| compound | symmetry | functional | result |
|---|---|---|---|
| K2Na3InCl6 | C2/m | r2SCAN with spin–orbit coupling | spin-orbit-induced spin splitting in the valence band 0.00 meV; spin-splitting coefficient α_VB 0.00 eV Å; spin splitting of the conduction band 0.00 meV; spin-splitting strength α in the conduction band 0.00 eV Å |
| C11H8Br3O7Re | P-1 | r2SCAN with spin–orbit coupling | spin-orbit-induced spin splitting in the valence band 0.00 meV; spin-splitting coefficient α_VB 0.00 eV Å; spin splitting of the conduction band 0.00 meV; spin-splitting strength α in the conduction band 0.00 eV Å |
| Li2CaTa2O7 | I4/mmm | r2SCAN with spin–orbit coupling | spin-orbit-induced spin splitting in the valence band 0.00 meV; spin-splitting coefficient α_VB 0.00 eV Å; spin splitting of the conduction band 0.00 meV; spin-splitting strength α in the conduction band 0.00 eV Å |
| C14H14ClNO5 | P2_1 | r2SCAN with spin–orbit coupling | spin-orbit-induced spin splitting in the valence band 0.00 meV; spin splitting of the conduction band 0.00 meV |
| Fr2TlAsCl6 | Fm-3m | r2SCAN with spin–orbit coupling | spin-orbit-induced spin splitting in the valence band 0.00 meV; spin-splitting coefficient α_VB 0.00 eV Å; conduction-band spin-orbit splitting Δ_SO 0.65 eV; spin splitting of the conduction band 0.00 meV; spin-splitting strength α in the conduction band 0.00 eV Å |
| MgSe2 | P6_3/mmc | r2SCAN with spin–orbit coupling | spin-orbit-induced spin splitting in the valence band 0.00 meV; spin-splitting coefficient α_VB 0.00 eV Å; spin splitting of the conduction band 0.00 meV; spin-splitting strength α in the conduction band 0.00 eV Å |
| C14H15NO2S2 | P2_1 | r2SCAN with spin–orbit coupling | spin-orbit-induced spin splitting in the valence band 0.00 meV; spin splitting of the conduction band 0.00 meV |
| argyrodite-type Ag7AsS6 | - | r2SCAN with spin–orbit coupling | spin-orbit-induced spin splitting in the valence band 0.00 meV; spin-splitting coefficient α_VB 0.05 eV Å; spin splitting of the conduction band 0.00 meV |
| C15H10O2 | P-1 | r2SCAN with spin–orbit coupling | spin-orbit-induced spin splitting in the valence band 0.00 meV; spin-splitting coefficient α_VB 0.00 eV Å; spin splitting of the conduction band 0.00 meV; spin-splitting strength α in the conduction band 0.00 eV Å |
| NaH6TeO6F | R3 | r2SCAN with spin–orbit coupling | spin-orbit-induced spin splitting in the valence band 2 meV; spin splitting of the conduction band 0.00 meV |
| KNaHgS2 | Cmme | r2SCAN with spin–orbit coupling | spin-orbit-induced spin splitting in the valence band 0.00 meV; spin-splitting coefficient α_VB 0.00 eV Å; spin splitting of the conduction band 0.00 meV; spin-splitting strength α in the conduction band 0.00 eV Å |
| Rb4Th2(P2Se6)3 | P-1 | r2SCAN with spin–orbit coupling | spin-orbit-induced spin splitting in the valence band 0.00 meV; spin-splitting coefficient α_VB 0.00 eV Å; spin splitting of the conduction band 0.00 meV; spin-splitting strength α in the conduction band 0.00 eV Å |